First-principles data

Q: What does r2SCAN give for ZnGe(SO4)3 [R3c]?
A: The shortest S–O bond length is 1.44 Å, the shortest Ge–O bond length is 1.87 Å and the shortest Zn–O bond length is 2.06 Å.